Calculated properties

Formula  System  Theory  Remark  Result
Si(110) covered with hydrogen except at the reacting site  those unreacted Si-H bonds that were held in place (8 per cell) around the step Si2H6(g) → SiH3* + SiH3* (at two bonded surface atoms (bare Ge and bare Ge)), lateral cell size 1.3 nm²  finite-field PBEsol  not checked against measurements; the product may have lower forms; each bond is taken as a local mode  summed IR stretch intensity (after the step, E ⊥ surface) 40 km/mol
(101)-oriented alpha-cristobalite SiO2 with 4.9 Q3 Si-OH surface sites per nm²  those unreacted O-H bonds that were held in place (5 per cell) around the step O-Hf(C5H5)(NMe2)2* → O-HfH(C5H5)(NMe2)* + MeN=CH2 (earlier: HfCp(NMe2)3 binds at O-H and loses NMe2 as HNMe2), lateral cell size 1.6 nm²  finite-field PBEsol  not checked against measurements; each bond is taken as a local mode  total integrated IR intensity of their stretching bands before the step (out-of-plane polarization) 14 km/mol